aluminum antimonide AlSb [No. 216], K substituting for Al (KAl)
functional: DD-RSH-CAM
remark: spin-orbit coupling matters here, and is left out
(-1/-2) thermodynamic transition level above the valence band edge: 1.00 eV
(-1/-2) thermodynamic transition level below the conduction band edge: 0.79 eV

zircon (ZrSiO<sub>4</sub>), Y-La pair (YZr–LaZr), lowest formation energy configuration for each q
functional: DD-r2SCAN
remark: not checked against measurements
(0/-1) thermodynamic transition level above the valence band edge: 1.08 eV
pressure coefficient of the (0/-1) transition level relative to the valence band maximum: -8 meV/GPa
rate of change with pressure of E<sub>C</sub> − E<sub>T</sub> for the (0/-1) level: 35 meV/GPa

HfZrO4 [Cmmm], Rh on Zr's site
functional: DFT-HSE06
remark: less sure for a partly filled d or f shell; a charge may not be stable; the host's gap may be too narrow
(+2/+1) thermodynamic transition level above the valence band edge: 0.29 eV
(+2/+1) thermodynamic transition level below the conduction band edge: 5.07 eV

zinc-blende InSb [F-43m], Re on In's site
functional: DD-RSH-CAM
remark: an unsure finite-size correction; spin-orbit coupling matters here, and is left out; less sure for a partly filled d or f shell; this method missed its lab check
(+1/0) thermodynamic transition level above the valence band edge: 0.15 eV
(+1/0) thermodynamic transition level below the conduction band edge: 0.29 eV

alpha-SnO [P4/nmm], Sb on Sn's site
functional: DD-RSH-CAM + a hydrogenic model with r2SCAN's band mass
remark: an unsure finite-size correction; the host's gap may be too wide; this method missed its lab check
(+1/0) thermodynamic transition level above the valence band edge: 0.55 eV

InAl7N8 [Cm], Re on Al's site, an ordered alloy, on the 4b site with 4 N neighbours at a mean 1.90 Å
functional: G0W0@r2SCAN + r2SCAN relaxation energies
remark: spin-orbit coupling matters here, and is left out; less sure for a partly filled d or f shell; the host's gap may be too narrow; not converged with the cell's size; not checked against measurements
(+1/0) thermodynamic transition level above the valence band edge: 3.45 eV

zinc-blende GaSb [No. 216], Rh substituting for Ga (RhGa)
functional: DD-RSH-CAM
remark: an unsure finite-size correction; spin-orbit coupling matters here, and is left out; less sure for a partly filled d or f shell; a lower state may be missing
(0/-1) thermodynamic transition level above the valence band edge: 0.49 eV
(0/-1) thermodynamic transition level below the conduction band edge: 0.52 eV

rhombohedral perovskite LaAlO<sub>3</sub>, interstitial C atom (C<sub>i</sub>)
functional: DD-RSH-CAM
remark: r2SCAN misplaces the host's 4f levels; a lower state may be missing; the host's gap may be too wide; this method missed its lab check
(+4/+2) thermodynamic transition level above the valence band edge: 3.50 eV
(+4/+2) thermodynamic transition level below the conduction band edge: 2.92 eV
(+2/0) thermodynamic transition level above the valence band edge: 3.89 eV
(+2/0) thermodynamic transition level below the conduction band edge: 2.53 eV
(0/-1) thermodynamic transition level above the valence band edge: 4.49 eV
(0/-1) thermodynamic transition level below the conduction band edge: 1.93 eV

Zn<sub>4</sub>SeS<sub>3</sub> [No. 215], interstitial Li atom (Li<sub>i</sub>), atomically ordered alloy
functional: DD-RSH-CAM + a hydrogenic model with r2SCAN's band mass
remark: a lower state may be missing; this method missed its lab check
(+1/0) thermodynamic transition level above the valence band edge: 3.67 eV
(+1/0) thermodynamic transition level below the conduction band edge: 0.03 eV

an adatom of Pt on free-standing monolayer 1T-ZrS2
functional: DFT-HSE06
remark: one charge is never the lowest in HSE06 (negative U); such values missed their lab check
(+1/0) thermodynamic transition level above the valence band edge: 0.35 eV
(+1/0) thermodynamic transition level below the conduction band edge: 1.70 eV
vacuum-referenced (+1/0) charge transition level: -6.76 eV

zinc-blende BP, Ba substituting for B (BaB)
functional: DD-RSH-CAM
remark: this method missed its lab check
(0/-1) thermodynamic transition level above the valence band edge: 1.13 eV
(0/-1) thermodynamic transition level below the conduction band edge: 0.82 eV

Si2CN4 [Aea2], Zr on Si's site
functional: G0W0@r2SCAN + r2SCAN relaxation energies
remark: less sure for a partly filled d or f shell; may be too deep; the carriers may be the host's own; a charge may not be stable; the host's gap may be too narrow; not converged with the cell's size; not checked against measurements
(0/-2) thermodynamic transition level above the valence band edge: 5.23 eV

bixbyite In<sub>2</sub>O<sub>3</sub> [No. 206], Br substituting for O (BrO), spin magnetic moments of 1 and 0 μB in charge states +2 and +1, respectively
functional: DFT-HSE06
remark: the host itself traps this carrier about as well
(+2/+1) thermodynamic transition level above the valence band edge: 0.37 eV
(+2/+1) thermodynamic transition level below the conduction band edge: 2.23 eV

α-BeO, Ag at the Be position
functional: DD-RSH-CAM
remark: less sure for a partly filled d or f shell; the host's gap may be too wide; this method missed its lab check
(+1/0) thermodynamic transition level above the valence band edge: 2.63 eV
(+1/0) thermodynamic transition level below the conduction band edge: 9.04 eV
(0/-1) thermodynamic transition level above the valence band edge: 4.05 eV
(0/-1) thermodynamic transition level below the conduction band edge: 7.61 eV
(-1/-3) thermodynamic transition level above the valence band edge: 10.55 eV
(-1/-3) thermodynamic transition level below the conduction band edge: 1.12 eV

indium aluminum phosphide InAl<sub>3</sub>P<sub>4</sub> [No. 215], Mo substituting for Al (MoAl), atomically ordered alloy
functional: DFT-HSE06
remark: less sure for a partly filled d or f shell; the host's gap may be too narrow
(+1/0) thermodynamic transition level above the valence band edge: 1.20 eV
(+1/0) thermodynamic transition level below the conduction band edge: 1.20 eV
(0/-1) thermodynamic transition level above the valence band edge: 1.95 eV
(0/-1) thermodynamic transition level below the conduction band edge: 0.45 eV

cubic diamond (C), substitutional Fe (FeC), lowest formation energy configuration for each q
functional: DD-r2SCAN
(+1/0) thermodynamic transition level above the valence band edge: 0.50 eV
pressure coefficient of the (+1/0) transition level relative to the valence band maximum: -1 meV/GPa
rate of change with pressure of E<sub>C</sub> − E<sub>T</sub> for the (+1/0) level: 7 meV/GPa